PdRb₂I₂Cl₂ in Pmm2, #25 | r²SCAN+rVV10 | formation energy from the elements: -1.37 eV per atom
Pd9Au2Zn in P4/mmm | r2SCAN meta-GGA | ε″ (interband, 3 eV): 9.4 | ε″ (interband, 5 eV): 4.9
Pd$_8$CuGa$_2$ in Immm, orthorhombic | r2SCAN meta-GGA | copper electric field gradient (V$_{zz}$): 1.63 ×10²¹ V/m² | η of the EFG at Cu: 0.15 | size of the Cu NMR quadrupolar coupling C$_Q$: 8.69 MHz | position of the highest-frequency peak in the copper NQR spectrum: 4.36 MHz | gallium electric field gradient (V$_{zz}$): -1.16 ×10²¹ V/m² | η of the EFG at Ga: 0.76
CaAu$_4$In in Cmmm, orthorhombic | r2SCAN meta-GGA | ε″ (interband, 3 eV): 6.1 | ε″ (interband, 5 eV): 4.5
Bi2AsS in R-3m | r²SCAN+rVV10 | DOS at E$_F$ with SOC: 0.42 per eV per atom
ZrPd$_2$Si$_2$ in I4/mmm, tetragonal | r2SCAN meta-GGA (remark: metallic, and in good metals electrons carry most of the heat) | electronic heat conductivity λ$_e$ at 300 K by the Wiedemann–Franz–Lorenz law: 35 W/m·K | B/G ratio: 2.75 | longitudinal wave speed c$_L$: 5.82 km/s | sound velocity v$_T$ (shear mode): 2.88 km/s | mean sound velocity v$_m$: 3.23 km/s | T$_D$: 383 K | glass limit of κ$_{lat}$: 1.0 W/m·K
CsTlMn$_2$Cl$_6$ in C2/c, monoclinic | r²SCAN+U+rVV10 | electron effective mass m$_e$* at 14° from the (001) normal: 2.0 m0 | conduction-band effective mass at 14° from the a axis: 3.4 m0 | effective electron mass in the b direction: 6.4 m0
Y$_4$Ge$_3$ in I$\bar{4}$3d, cubic | r2SCAN meta-GGA | average QTAIM charge of Y: 1.62 e | average QTAIM charge of Ge: -2.15 e
Y5MgZn6 in Immm | r2SCAN meta-GGA | bare Drude plasma energy: 3.23 eV | lowest principal unscreened plasma frequency: 3.06 eV | lowest plasmon energy: 12.89 eV | solar-weighted absorptance of an optically thick sample: 44 % | visible light transmittance of a 10 nm film: 26 % | hyperbolic bandwidth: 0.00 eV
LaNi$_4$Ge$_2$ in I4/mcm, tetragonal | r2SCAN meta-GGA | ε″ (interband, 0.5 eV): 53 | ε″ (interband, 0.75 eV): 36 | ε″ (interband, 1 eV): 28 | ε″ (interband, 1.25 eV): 22 | ε″ (interband, 1.5 eV): 22 | ε″ (interband, 2 eV): 16
alpha-WO$_3$ in P4/nmm, tetragonal | r²SCAN shifted to the HSE06 gap | long-wavelength refractive index: 2.33 | high-frequency dielectric constant ε$_∞$: 5.45 | index of refraction at 589 nm: 2.52 | Δn (long-wavelength limit): 0.221 | birefringence at a wavelength of 589 nm: 0.364 | direct absorption onset at α = 1 μm⁻¹: 2.85 eV [observed: WO3 (P21/c): refractive index 2.5 (single crystal, 298 K, mean of principal indices, modified Chaulnes method), electronic permittivity 5 (300 K), size of the birefringence 0.42 (single crystal, 298 K, maximum birefringence, modified Chaulnes method)]
AgIn$_2$Sn in P4/mmm, tetragonal | r2SCAN meta-GGA | 450 nm reflectance: 87 % | 550 nm reflectance: 88 % | 633 nm reflectance: 89 % | 650 nm reflectance: 89 %
Pd$_4$Cu$_3$ in R$\bar{3}$m, rhombohedral | r2SCAN meta-GGA | ε$_1$ at 633 nm: -10 | imaginary part of the dielectric function at 633 nm: 16
Hf3Rh4Ge2Si2 in Immm | r2SCAN meta-GGA | DOS at E$_F$ with SOC: 0.43 per eV per atom
ordered Rb$_{2.5}$Li$_{0.5}$Bi in P6$_3$/mmc, hexagonal | r²SCAN+rVV10 | mean Rb Bader volume: 37.0 Å³ | mean Li Bader volume: 5.2 Å³ | mean Bi Bader volume: 88.5 Å³
Sr$_2$Pd$_6$ZnAs in C2/m, monoclinic | r2SCAN meta-GGA | resistivity × MFP, worst axis: 58.3 ×10⁻¹⁶ Ω m²